Computed values

C16H4Cl4N4 [P-1], -0.5% biaxial strain in the (001) plane; r2SCAN+rVV10; energy difference ΔE with respect to the unstrained lattice 0.059 meV/atom; mean in-plane stress (negative in compression) -0.129 GPa
cubic Mo2AuSe4 [Fd-3m], in the Cr2AuSe4 lattice; r2SCAN+SOC; calculated bandgap 0.0 eV
triclinic Ga2Al2BAs5 [P1], P1 ordered phase, 63% dissimilar pairs; TASK; CBM effective mass 0.32 m_e
tetragonal Sr2Cr3As2O2 [I4/mmm], (100)-layered antiferromagnetic order; PBEsol; net spin moment 0.0 μB/atom